Calculated properties

| Formula | Symmetry | Case | Method | G_surf/G_total (ballistic, surface states having over 75% of their weight within 5 Å of the surface) [%] |
|---|---|---|---|---|
| cubic AlOs | Pm-3m | freestanding 3.15-nm-thick (100)-oriented thin film, 21 atomic layers, both faces Al-terminated, 300 K, current along [010], by projection on atomic spheres | DFT (r2SCAN) | 2 |